With DFT (r2SCAN), we obtain for Be2Zn3SSe4 (R3m) a volume of 20.0 Å³/atom.
With SevenNet-l3i5 (machine-learned potential), we obtain for CaCuO₂ (Cmmm, No. 65) (uniaxial [001] strain of +1.5%) a volume of 12.2 Å³/atom.